Simulation summary

CsCl-type CsI (space group No. 221) by r²SCAN+rVV10 -> bulk modulus 14 GPa; vs experimental value: bulk modulus = 12.8 GPa (CsCl structure, 298 K, adiabatic)
tetragonal Li5SbTe (space group No. 123) by r²SCAN+rVV10 -> density 3.42 g/cm³, energy above competing phases 29 meV/atom, cohesive energy 2.81 eV/atom
CuInTe2 (space group P212121) by r²SCAN+rVV10 -> shear modulus 18 GPa, Young's modulus 45 GPa; vs experimental value: CuInTe2 (chalcopyrite, I-42d): Young's modulus = 64 GPa (ultrasound)
Ir4Si3Te (space group P21/c), (100) surface by r2SCAN meta-GGA -> surface energy 0.1 J/m2
TlInP2 (space group I-42d) by r²SCAN+rVV10 -> volume 26 Å³/atom
monoclinic Au2N2NbTaTi2 (space group No. 11) by r2SCAN meta-GGA -> net magnetic moment 0.0 μB/atom
triclinic Ag7Ga7MnO8S8Zn (space group No. 1) by r2SCAN meta-GGA -> density 5.12 g/cm³, energy above competing phases 92 meV/atom, cohesive energy 3.92 eV/atom
triclinic Ba6GdKO32Sr8 (space group No. 1) by r2SCAN meta-GGA (remark: the magnetic order is undecided) -> largest atomic moment 6.86 μB, magnetisation 0.11 T, lead of parallel spins over the best other order 0.0 meV per magnetic atom
triclinic AsIn3Se6 (space group No. 2) by HSE06+D3 -> formation energy -0.5 eV/atom
monoclinic Nb31S4Se4 (space group No. 12) by r2SCAN meta-GGA -> formation energy -0.4 eV/atom
Li4ZnTeO6 (space group C2/c), (11-2) surface by r2SCAN meta-GGA -> surface energy 0.8 J/m2
hexagonal iridium zinc gallium silicide (Ir9Zn5GaSi3) (space group No. 187) by r2SCAN meta-GGA -> volume 14 Å³/atom
hexagonal KSSeTa (space group No. 186) by HSE06 hybrid DFT -> computed band gap 1.2 eV
monoclinic Al15C32HfSc17Zr7 (space group No. 8) by r2SCAN meta-GGA -> density 4.40 g/cm³, energy above competing phases 34 meV/atom, cohesive energy 6.38 eV/atom, states at Fermi level 0.11 per eV per atom
orthorhombic hafnium titanium tin oxide (HfTi3Sn8O16) (space group No. 21) by HSE06 hybrid DFT -> computed least direct gap 2.07 eV
cubic uranium hafnium carbide (UHf3C4) (space group No. 221) by GGA-PBEsol -> shear modulus 149 GPa, Young's modulus 371 GPa
ternary skutterudite Ge3Rh2Se3 by r2SCAN meta-GGA -> bulk modulus 110 GPa
orthorhombic Ni5SeTaTe (space group No. 65) by r²SCAN+rVV10 -> volume 16 Å³/atom
monoclinic magnesium cadmium oxide (Mg5CdO6) (space group No. 12) by HSE06 hybrid DFT -> computed band gap 4.5 eV
TaO2F (space group P-6m2) by r2SCAN meta-GGA -> density 5.91 g/cm³, energy above competing phases 49 meV/atom, cohesive energy 6.86 eV/atom
orthorhombic protactinium nickel phosphide (Pa2Ni9P) (space group No. 47) by r2SCAN meta-GGA -> computed band gap 0.0 eV
tetragonal Al2BaIr6Sb2Sc6 (space group No. 115) by r2SCAN meta-GGA -> net magnetic moment 0.0 μB/atom
hexagonal C8Ge2W2Zr7 (space group No. 194) by r2SCAN meta-GGA -> volume 14 Å³/atom
K2TiTe3 (space group C2/m) by r²SCAN+rVV10 -> net magnetic moment 0.0 μB/atom
Gd2Zr2O7 (space group Fd-3m) by r²SCAN, with HSE06's ε∞ -> static dielectric constant 39; vs experimental value: static permittivity = 33 (pyrochlore)
UOs2SiC (space group Cmcm) by r2SCAN meta-GGA -> volume 15 Å³/atom
cubic Cu-Al-Sn compound Cu24Al7Sn (space group No. 225), (331) slab by GGA-PBEsol -> surface energy 1.7 J/m2
tetragonal niobium molybdenum boride (Nb2MoB2) (space group No. 127) by r2SCAN meta-GGA -> net magnetic moment 0.0 μB/atom
monoclinic C5Ca2MgMn2N10 (space group No. 12) by r²SCANh -> formation energy -0.7 eV/atom
monoclinic Be2MgO8P2 (space group No. 15), gap: HSE06, wavelength: 589, thickness: 500 by r2SCAN meta-GGA -> computed Kane energy of the transition across the least direct gap 0.00 eV
Ta9N4 (space group R-3m), (01-12) surface by r2SCAN meta-GGA -> surface energy 3.0 J/m2
orthorhombic technetium germanide (Tc3Ge5) (space group No. 52) by r2SCAN meta-GGA -> shear modulus 104 GPa, Young's modulus 263 GPa